DFT results

Within r2SCAN molecular dynamics, the recoil ejection of MoF from the surface of monolayer MoS2 with an areal density of 1.4 nm⁻² of F substituted on the S sublattice (collective outward surface-normal recoil of 15.72 eV on MoF with its co-shared ligands, 5 Mo-S and 2 F-Mo substrate bonds, Mo 1.58 Å below the highest atom, 1.40 nm² cell, 0 K, one trajectory) is found to have a vertical displacement of MoF at 10.24 fs of 0.51 Å, a vertical displacement of MoF at 22.61 fs of 1.01 Å, a vertical displacement of MoF at 40.31 fs of 1.57 Å, a vertical displacement of MoF at 54.83 fs of 2.01 Å, a vertical displacement of MoF at 73.6 fs of 2.56 Å and a vertical displacement of MoF at 91.1 fs of 3.05 Å.